Computed values

Formula & Space group & Functional & Formation energy from the elements [eV atom⁻¹] \\
\hline
Ti2MnZnGa4 & P4/mmm, No. 123 & PBEsol & -0.38 \\